DFT results

calcium ferrite-type MgAl2O4 (space group Pnma)
functional: Boltzmann equation in r2SCAN
off-diagonal fraction κ<sub>OD</sub>/κ<sub>L</sub> at room temperature (BTE, r2SCAN): 11.11 %
anisotropy factor κ<sub>lat</sub>(max)/κ<sub>lat</sub>(min) at room temperature from the BTE with the r2SCAN meta-GGA: 2.71
κ<sub>lat</sub> along the lowest-conductivity axis (T = 300 K, BTE, r²SCAN): 5.95 W/(m·K)
average phonon broadening relative to mode frequency at room temperature from the BTE with the r2SCAN functional: 1.83 %
average lattice thermal conductivity at room temperature (r2SCAN): 9.43 W/(m·K)
experimental value: MgAl2O4 (spinel, Fd-3m): thermal conductivity = 14.6 W/(m K) (300 K)

Mg2PtSi2 (space group C2/m), (20-1) surface
functional: r²SCAN
γ<sub>surf</sub>: 1.04 J/m^2

InSn<sub>4</sub>Te<sub>5</sub> (space group I4/m)
functional: r²SCAN
V/N: 31.9 Å3/atom

LaTeCl (space group P4/nmm)
functional: strained cells' stresses (r2SCAN+rVV10)
longitudinal elastic constant c<sub>l</sub> (input to AMSET): 104 GPa

YPt<sub>2</sub>Zn<sub>4</sub> (space group I4/mmm)
functional: r²SCAN
spin polarization of the current (negative for minority spin): 0.00 %
minimum directional plasma frequency: 4.19 eV
largest plasma energy ħω_p along any direction: 5.12 eV
ρλ: 15.9 10⁻¹⁶ Ω m²
resistivity × electron MFP, best axis: 14.5 10⁻¹⁶ Ω m²
product of bulk resistivity and mean free path along the least favourable axis: 19.6 10⁻¹⁶ Ω m²

Hf<sub>2</sub>ZnC (space group P6<sub>3</sub>/mmc)
functional: r²SCAN
calculated band gap: 0.00 eV

Y<sub>2</sub>MgSe<sub>4</sub> (space group Fd-3m), temperature: 300
functional: Boltzmann equation in PET-MAD, on a structure that the potential relaxed and DFT didn't
orientationally averaged κ<sub>ph</sub> at room temperature from the BTE with MLIP force constants: 5.80 W/(m·K)
lattice thermal conductivity along the most conductive direction at room temperature from the Boltzmann transport equation with a machine-learned potential: 5.80 W/(m·K)
phonon thermal conductivity κ<sub>ph</sub> in the direction where it is lowest, from the Boltzmann equation with an ML potential at room temperature: 5.80 W/(m·K)
κ<sub>L</sub>,max/κ<sub>L</sub>,min at room temperature (MLIP, BTE): 1.00
mean phonon thermal conductivity κ<sub>ph</sub> at room temperature for isotopically pure material (Boltzmann transport, machine-learned force field): 5.91 W/(m·K)
avg. phonon linewidth/frequency (300 K, BTE, ML potential): 0.97 %

Fe5Ga2Si (space group R-3m)
functional: PBEsol
shear modulus G: 105 GPa
modulus of elasticity: 268 GPa

Ba2InTaO6 (space group Fm-3m)
functional: r2SCAN0
calculated direct gap E<sub>g</sub>^dir: 7.13 eV
density: 7.86 g/cm³
energy relative to competing phases: -81 meV/atom

BiSc<sub>2</sub>O<sub>2</sub> (space group I4/mmm)
functional: PBEsol with the coupling to phonons, with spin-orbit coupling
electronic specific heat coefficient γ including spin-orbit coupling: 2.12 mJ/(mol K²)

CuZn<sub>2</sub>AlS<sub>4</sub> (space group I-42m)
functional: derived from AMSET without the carriers' screening of phonons (r2SCAN's bands fitted to HSE06's, with spin-orbit coupling), and from the phonons' Boltzmann equation (r2SCAN)
figure of merit zT at 900 K and optimal electron doping, with κ<sub>l</sub> scaled from its 300 K value: 0.133

Y<sub>4</sub>Zr<sub>3</sub>O<sub>12</sub> (space group P-1)
functional: r2SCAN+rVV10
shear modulus G: 81 GPa
modulus of elasticity: 211 GPa

tetragonal CuCr<sub>2</sub>O<sub>4</sub> (space group I4<sub>1</sub>/amd)
functional: HSE06
calculated direct gap E<sub>g</sub>^dir: 2.23 eV
density: 5.45 g/cm³
energy relative to competing phases: -6 meV/atom
experimental value: density = 5.4 g/cm³ (tetragonal, 298 K)

Li<sub>2</sub>NiTi<sub>4</sub>O<sub>4</sub>(PO<sub>4</sub>)<sub>4</sub> (space group P-1)
functional: r2SCAN+U
formation enthalpy: -2.79 eV per atom

CoIn8 (space group P-62m)
functional: r²SCAN
remark: the magnetic order is undecided
magnetization M: 0.00 Bohr magnetons per atom

Mn<sub>2</sub>VAl (space group Fm-3m)
functional: r²SCAN
V/N: 13.9 Å3/atom